Calculated properties

1. bare Ru(0001), reaction HfCl4 → HfCl3* + Cl* at a full inhibitor layer of (dimethylamino)dimethyl(octyl)silane (bound by SiMe2(nOct)(NMe2) → SiC12H28N* + ½ H2; 1.9 per nm²), less one molecule per cell,, 1.57 nm² cell: optB88-vdW//r2SCAN+rVV10 (remark: not checked against measurements; the inhibitors move aside, over an unknown barrier; the reference layer relaxed to a lower form; the top may be a constrained point on the way into the layer) energy of the transition state with respect to the separated reactants -0.70 eV, transition-state destabilization by the inhibitor (positive if raised), inhibited minus uninhibited surface at their respective best sites 1.55 eV